DFT results

[DFT (r2SCAN)] silicon, substitutional Sc (Sc_Si), total magnetic moment 0 μB for q = +1 and 1 μB for q = 0, metastable configuration at q = 0 (remark: it has rearranged away from the named sites; other motions may carry the capture; such barriers missed their lab check, and real ones can be far lower): Marcus capture barrier (electron capture at charge +1) = 0.62 eV
[HISS] gallium(III) nitride, substitutional Ta impurity at the Ga site (Ta_Ga), M_tot = 0 μ_B at q = +2, M_tot = 1 μ_B at q = +1 (remark: such barriers missed their lab check, and real ones can be far lower): Marcus capture barrier (electron capture at charge +2) = 0.00 eV, classical capture barrier from the configuration-coordinate curves (hole capture at charge +1) = 2.18 eV, Marcus capture barrier (hole capture at charge +1) = 2.17 eV